Calculated properties

[DD-r2SCANH] SrTeWO6 in P3, #143, fixed BaTeWO6 cell: calculated minimum vertical band gap = 5.201 eV
[revTPSS] Pb4S3Se in Pmm2: calculated minimum vertical band gap = 1.131 eV
[WC] Li2ZrF6 (dilithium hexafluorozirconate) in P-31m, #162: calculated minimum vertical band gap = 6.820 eV
[DD-RSH-CAM] tetragonal lanthanum orthovanadate: calculated minimum vertical band gap = 6.226 eV
[HSE06] Pb2CdSn3S6 in C2/m, -3% uniaxial strain along [100], other dimensions held: calculated minimum vertical band gap = 0.641 eV
[PBEsol] ordered Ba0.5Ca0.5Al2Se2Te2 in C222, #21: calculated minimum vertical band gap = 2.400 eV
[HSE06] BeHg4Te5 in I-4, +2.4% biaxial strain in the (001) plane, other dimensions held: calculated minimum vertical band gap = 0.438 eV
[DSH] LiLa2AgO2Se2 in P-4m2, #115: calculated minimum vertical band gap = 3.437 eV
[HSE06] LiZn2AlSe4 in I-4, #82, fixed LiCd2AlSe4 cell: calculated minimum vertical band gap = 2.496 eV, directional harmonic mean hole mass ⟨1/mh*⟩⁻¹ = 0.505 m₀, G_VRH = 22.94 GPa, Young's modulus (Voigt–Reuss–Hill average) = 55.11 GPa, elastic tensor component C11 = 52.53 GPa, elastic tensor component C12 = 19.79 GPa
[HSE06] SnGeO4 in Cmmm, -2.4% biaxial strain in the (100) plane: calculated minimum vertical band gap = 3.372 eV
[PBEsol+D3(BJ)] Na4HgP2 in R-3m, #166, -0.75% uniaxial deformation along [0001]: calculated minimum vertical band gap = 1.133 eV
[vdW-DF] ordered AlTe0.5Se0.5 in P3m1, #156: calculated minimum vertical band gap = 1.345 eV
[r2SCANh] MgCd2Zn3Te6 in Cm, #8: calculated minimum vertical band gap = 1.950 eV
[mBEEF] ordered Hf0.2Zr0.4Ti0.4O2 in R3m, #160, under an applied pressure of 10 GPa: calculated minimum vertical band gap = 2.366 eV
[MS2] Li2SnTe3 in Imm2, #44: calculated minimum vertical band gap = 0.862 eV
[MGGAC] stibnite-type bismuth sulphide, (100) plane strained biaxially by +1.5%: calculated minimum vertical band gap = 2.015 eV [measured: Bi2S3 (Pnma): smallest direct gap = 1.7 eV (electrodeposited film)]